Calculated properties

We ran PBEsol on Ta substituting for W (site 2 of 2) in WMoSi4 in P2 (1 in 6) and found that its ΔE_sub is -0.53 eV.